First-principles data

Formula  Symmetry  Functional  Remark  Result  expt.
Au<sub>4</sub>Ca<sub>2</sub>Ga<sub>3</sub>Zn  P-4m2  r2SCAN meta-GGA  -  magnitude of the Zn quadrupole coupling constant 0.508 MHz; position of the highest-frequency peak in the zinc NQR spectrum 0.152 MHz  -
Ag<sub>2</sub>Ba<sub>3</sub>In<sub>3</sub>  Cmcm  r2SCAN meta-GGA  -  plasma energy ħω_p 2.45 eV; root-mean-square Fermi velocity 3.04 ×10⁵ m/s; figure of merit ρ<sub>0λ</sub> 28.2 ×10⁻¹⁶ Ω m²; plasma frequency along the direction where it is lowest 2.28 eV; Drude plasma energy (maximum over directions) 2.73 eV; ρλ product along the best axis 21.5 ×10⁻¹⁶ Ω m²  -
LaN<sub>2</sub>  C2/c  r2SCAN meta-GGA  metallic, and in good metals electrons carry most of the heat  electronic thermal conductivity κ<sub>e</sub> at room temperature estimated using the Wiedemann-Franz law 29 W/(m·K); K/G 2.37; longitudinal sound velocity 5.16 km s⁻¹; shear wave velocity 2.68 km s⁻¹; mean sound speed 3.00 km s⁻¹; Debye temperature 365 K; κ<sub>L</sub>,min 0.98 W/(m·K)  -
AmBi<sub>2</sub>Cd  I4/mmm  r2SCAN+rVV10  One compound that might be among its lowest competing phases, Am21Cd4Bi18 (structure by analogy, space group C2/m, with 86 atoms in its primitive cell), went uncalculated, so the energy above the hull may be too low  E<sub>hull</sub> 0.0 meV per atom  -
Hf<sub>6</sub>PtSn  Pm-3  r2SCAN meta-GGA  -  bulk modulus B<sub>0</sub> 129 GPa  -
Ag<sub>3</sub>Ca<sub>2</sub>Sn  Fmmm  r2SCAN meta-GGA  -  main component V<sub>zz</sub> of the EFG tensor at Sn 13.8 ×10²¹ V/m²; η<sub>Q</sub>(Sn) 0.05  -
Co<sub>2</sub>MoRh  Ama2  r2SCAN meta-GGA  -  resistivity–mean free path product along the worst axis 25.1 ×10⁻¹⁶ Ω m²  -
Li4Sm3DyTe8  R-3m  r2SCAN+rVV10  4f levels left out  E<sub>hull</sub> 1 meV per atom; volumetric mass density 5.93 g/cm^3; formation energy per atom including spin-orbit coupling -1.515 eV per atom  -
Sc6Ni5Ge  Cmmm  r2SCAN meta-GGA  -  nearest-neighbour Sc–Ni distance 2.70 angstrom; nearest-neighbour Sc–Ge distance 2.79 angstrom  -
Mg2Ir2Ga  P4/mbm  r2SCAN meta-GGA  -  unscreened plasma energy of the conduction electrons 4.10 eV; smallest principal value of unscreened ħω_p 2.71 eV; lowest plasmon frequency 14.35 eV; interband threshold energy E<sub>ib</sub> 0.65 eV; solar absorptance at zero transmittance 49 %; fraction of daylight transmitted by a 10-nm-thick film 21 %  -
C<sub>2</sub>H<sub>6</sub>CoO<sub>6</sub>  P2<sub>1</sub>/c  r2SCAN+U+rVV10  -  number of 3d electrons per cobalt atom in filled states 7.2; occupied Co 3d band centre relative to the VBM -2.05 eV; number of 1s electrons per hydrogen atom in filled states 0.5; occupied H 1s band centre relative to the VBM -6.84 eV; number of 2p electrons per carbon atom in filled states 2.0; occupied C 2p band centre relative to the VBM -6.57 eV  -
Ba<sub>2</sub>CaIr  Immm  r2SCAN+rVV10  -  PDOS(E<sub>F</sub>) of barium 5d orbitals per eV per atom of Ba 0.54; PDOS(E<sub>F</sub>) of calcium 3d orbitals per eV per atom of Ca 0.23; PDOS(E<sub>F</sub>) of iridium 5d orbitals per eV per atom of Ir 0.095  -
BaAuSbSe3  P21/m  HSE06 hybrid DFT  -  computed electronic band gap 0.96 eV  -
FeSc<sub>3</sub>  Cmcm  r2SCAN meta-GGA  -  elastic tensor component C<sub>44</sub> 28.3 GPa; elastic tensor component C<sub>55</sub> 40.2 GPa; elastic tensor component C<sub>66</sub> 46.6 GPa  -
AsAu<sub>3</sub>Cs<sub>4</sub>  Pmm2  r2SCAN meta-GGA  -  avg. Bader vol. (Cs) 41.7 Å^3; avg. Bader vol. (Au) 39.1 Å^3; avg. Bader vol. (As) 38.0 Å^3  -
C<sub>2</sub>H<sub>5</sub>O<sub>6</sub>P  P2<sub>1</sub>/c  r2SCAN+rVV10 shifted to the HSE06 gap  -  refractive index approximately perpendicular to (001) at a wavelength of 589 nm 1.53; refractive index for 589 nm light polarised parallel to the b-axis 1.55; n(589 nm) at 3° from the a axis 1.57  -
InMg<sub>2</sub>Zn<sub>2</sub>  Cmmm  r2SCAN meta-GGA  -  main component V<sub>zz</sub> of the EFG tensor at Mg 0.08 ×10²¹ V/m²; η<sub>Q</sub>(Mg) 0.75; magnitude of the Mg quadrupole coupling constant 0.370 MHz; position of the highest-frequency peak in the magnesium NQR spectrum 0.102 MHz; main component V<sub>zz</sub> of the EFG tensor at Zn 5.12 ×10²¹ V/m²; η<sub>Q</sub>(Zn) 0.53  -
AlPt<sub>5</sub>  Cmmm  r2SCAN meta-GGA  -  elastic tensor component C<sub>11</sub> 322 GPa; elastic tensor component C<sub>12</sub> 218 GPa; elastic tensor component C<sub>13</sub> 223 GPa; elastic tensor component C<sub>22</sub> 334 GPa; elastic tensor component C<sub>23</sub> 204 GPa; elastic tensor component C<sub>33</sub> 332 GPa  -
Ba<sub>3</sub>BiO<sub>6</sub>Sr  R-3  HSE06 hybrid DFT  -  computed electronic band gap 1.44 eV  -
B<sub>2</sub>Ir<sub>7</sub>Sc<sub>3</sub>  Cmmm  r2SCAN meta-GGA  -  formation energy per atom -0.77 eV per atom  -
PuRb<sub>4</sub>Se<sub>8</sub>Y<sub>3</sub>  R-3m  r2SCAN+rVV10  -  effective mass of conduction electrons within the a–b plane 7.8 m_0  -
Ba<sub>5</sub>In<sub>2</sub>Sb  I4/mcm  r2SCAN meta-GGA  -  number of 5s electrons per antimony atom in filled states 1.8; centre of gravity of the occupied Sb 5s states with respect to the Fermi energy -8.69 eV; number of 5p electrons per antimony atom in filled states 4.9; centre of gravity of the occupied Sb 5p states with respect to the Fermi energy -1.95 eV  -
Ba<sub>2</sub>BrF<sub>3</sub>  P-3m1  r2SCAN + spin-orbit coupling  -  SOC-induced split-off energy of the valence band 0.45 eV; valence-band spin splitting 0.00 meV; valence-band spin-splitting strength α<sub>v</sub> 0.00 eV Å; conduction-band spin splitting 0.00 meV; coefficient α of the linear-in-k spin splitting in the conduction band 0.00 eV Å  -
AlO<sub>3</sub>V  Pnma  r2SCAN+U  -  main component V<sub>zz</sub> of the EFG tensor at Al -1.15 ×10²¹ V/m²; η<sub>Q</sub>(Al) 0.07; magnitude of the Al quadrupole coupling constant 4.08 MHz; position of the highest-frequency peak in the aluminum NQR spectrum 1.22 MHz; main component V<sub>zz</sub> of the EFG tensor at V 4.73 ×10²¹ V/m²; η<sub>Q</sub>(V) 0.87  -
Cu<sub>2</sub>La<sub>3</sub>O<sub>8</sub>Yb  P4mm  r2SCAN meta-GGA  -  computed electronic band gap 0.12 eV  -
RbLi6TaO6  R-3m  r2SCAN meta-GGA  -  K/G 1.61; longitudinal sound velocity 6.28 km s⁻¹; shear wave velocity 3.66 km s⁻¹; mean sound speed 4.06 km s⁻¹; Debye temperature 559 K; κ<sub>L</sub>,min 1.6 W/(m·K)  -
BaCa<sub>2</sub>Ga  P4/mmm  r2SCAN meta-GGA  -  formation energy per atom -0.22 eV per atom  -
AgMn2GeTe4  I-42m  r2SCAN+rVV10  -  number of 4d electrons per silver atom in filled states 9.9; centre of gravity of the occupied Ag 4d states with respect to the Fermi energy -4.37 eV; number of 3d electrons per manganese atom in filled states 5.4; centre of gravity of the occupied Mn 3d states with respect to the Fermi energy -3.76 eV; number of 4s electrons per germanium atom in filled states 1.7; centre of gravity of the occupied Ge 4s states with respect to the Fermi energy -8.58 eV  -
Ba2CeZnS5  Cmc21  r2SCAN+rVV10  -  avg. Bader vol. (Ba) 26.0 Å^3; avg. Bader vol. (Ce) 18.4 Å^3; avg. Bader vol. (Zn) 13.4 Å^3; avg. Bader vol. (S) 30.2 Å^3  -
AuPt<sub>9</sub>Sn<sub>2</sub>  P4/mmm  r2SCAN meta-GGA  -  lightness (L*) 84; color coordinate a* 0.00; CIELAB b* 7; CIE 1976 a,b chroma 7  -
Cl<sub>6</sub>PuY  C2  r2SCAN+rVV10  -  magnetisation μ<sub>0M</sub> 0.24 T  -
Tl6SeI4  P4/mnc  r2SCAN+rVV10  -  E<sub>hull</sub> 0.0 meV per atom; cohesive energy 2.71 eV per atom; volumetric mass density 7.46 g/cm^3; formation energy per atom including spin-orbit coupling -0.576 eV per atom  density 7.4 g/cm³ (tetragonal), formation enthalpy -609.7 kJ/mol, or -0.5745 eV/atom (298 K, EMF)